{"compound": "gaseous ReO3Br", "system": "name: bromotrioxorhenium", "method": "binary-encounter-Bethe (BEB) theory on G0W0 levels//ωB97X-D3(BJ)", "remark": "not checked against measurements", "total electron-impact ionization cross section at 12 eV [Å²]": 0.00130, "total electron-impact ionization cross section at 15 eV [Å²]": 1.01, "total electron-impact ionization cross section at 20 eV [Å²]": 3.65, "total electron-impact ionization cross section at 30 eV [Å²]": 7.49, "total electron-impact ionization cross section at 50 eV [Å²]": 11.0, "total electron-impact ionization cross section at 70 eV [Å²]": 12.1}
{"compound": "gaseous ICl3", "system": "name: iodine trichloride", "method": "binary-encounter-Bethe (BEB) theory on G0W0 levels//ωB97X-D3(BJ)", "remark": "not checked against measurements", "total electron-impact ionization cross section at 12 eV [Å²]": 0.481, "total electron-impact ionization cross section at 15 eV [Å²]": 2.67, "total electron-impact ionization cross section at 20 eV [Å²]": 6.61, "total electron-impact ionization cross section at 30 eV [Å²]": 11.6, "total electron-impact ionization cross section at 50 eV [Å²]": 15.2, "total electron-impact ionization cross section at 70 eV [Å²]": 15.5}
{"compound": "gaseous ScCl3(NH3)", "system": "name: amminetrichloroscandium", "method": "binary-encounter-Bethe (BEB) theory on G0W0 levels//ωB97X-D3(BJ)", "remark": "not checked against measurements", "total electron-impact ionization cross section at 12 eV [Å²]": 0.269, "total electron-impact ionization cross section at 15 eV [Å²]": 2.97, "total electron-impact ionization cross section at 20 eV [Å²]": 7.05, "total electron-impact ionization cross section at 30 eV [Å²]": 12.4, "total electron-impact ionization cross section at 50 eV [Å²]": 16.5, "total electron-impact ionization cross section at 70 eV [Å²]": 17.1}
{"compound": "gaseous RhMeF2", "system": "name: difluoro(methyl)rhodium", "method": "binary-encounter-Bethe (BEB) theory on G0W0 levels//ωB97X-D3(BJ)", "remark": "not checked against measurements", "total electron-impact ionization cross section at 12 eV [Å²]": 0.176, "total electron-impact ionization cross section at 15 eV [Å²]": 0.939, "total electron-impact ionization cross section at 20 eV [Å²]": 3.16, "total electron-impact ionization cross section at 30 eV [Å²]": 6.54, "total electron-impact ionization cross section at 50 eV [Å²]": 9.66, "total electron-impact ionization cross section at 70 eV [Å²]": 10.7}
{"compound": "gaseous NbH5", "system": "name: niobium pentahydride", "method": "binary-encounter-Bethe (BEB) theory on G0W0 levels//ωB97X-D3(BJ)", "remark": "not checked against measurements", "total electron-impact ionization cross section at 12 eV [Å²]": 0.266, "total electron-impact ionization cross section at 15 eV [Å²]": 1.82, "total electron-impact ionization cross section at 20 eV [Å²]": 4.04, "total electron-impact ionization cross section at 30 eV [Å²]": 6.45, "total electron-impact ionization cross section at 50 eV [Å²]": 7.84, "total electron-impact ionization cross section at 70 eV [Å²]": 7.94}
{"compound": "gaseous SnH3(SiH3)", "system": "name: trihydrido(silyl)tin", "method": "binary-encounter-Bethe (BEB) theory on G0W0 levels//ωB97X-D3(BJ)", "remark": "not checked against measurements", "total electron-impact ionization cross section at 12 eV [Å²]": 0.409, "total electron-impact ionization cross section at 15 eV [Å²]": 2.21, "total electron-impact ionization cross section at 20 eV [Å²]": 5.08, "total electron-impact ionization cross section at 30 eV [Å²]": 8.52, "total electron-impact ionization cross section at 50 eV [Å²]": 10.3, "total electron-impact ionization cross section at 70 eV [Å²]": 10.1}
{"compound": "gaseous [NbCl5]2", "system": "name: niobium pentachloride dimer", "method": "binary-encounter-Bethe (BEB) theory on G0W0 levels//ωB97X-D3(BJ)", "remark": "not checked against measurements", "total electron-impact ionization cross section at 12 eV [Å²]": 0.531, "total electron-impact ionization cross section at 15 eV [Å²]": 5.83, "total electron-impact ionization cross section at 20 eV [Å²]": 16.9, "total electron-impact ionization cross section at 30 eV [Å²]": 30.7, "total electron-impact ionization cross section at 50 eV [Å²]": 41.2, "total electron-impact ionization cross section at 70 eV [Å²]": 42.9}
{"compound": "gaseous AlCl2(OtBu)", "system": "name: (tert-butoxo)dichloroaluminium", "method": "binary-encounter-Bethe (BEB) theory on G0W0 levels//ωB97X-D3(BJ)", "remark": "not checked against measurements", "total electron-impact ionization cross section at 12 eV [Å²]": 0.169, "total electron-impact ionization cross section at 15 eV [Å²]": 2.27, "total electron-impact ionization cross section at 20 eV [Å²]": 7.49, "total electron-impact ionization cross section at 30 eV [Å²]": 14.9, "total electron-impact ionization cross section at 50 eV [Å²]": 20.9, "total electron-impact ionization cross section at 70 eV [Å²]": 22.1}
{"compound": "gaseous [GaBr3]2", "system": "name: gallium tribromide dimer", "method": "binary-encounter-Bethe (BEB) theory on G0W0 levels//ωB97X-D3(BJ)", "remark": "not checked against measurements", "total electron-impact ionization cross section at 12 eV [Å²]": 1.03, "total electron-impact ionization cross section at 15 eV [Å²]": 5.86, "total electron-impact ionization cross section at 20 eV [Å²]": 13.5, "total electron-impact ionization cross section at 30 eV [Å²]": 22.4, "total electron-impact ionization cross section at 50 eV [Å²]": 28.6, "total electron-impact ionization cross section at 70 eV [Å²]": 29.2}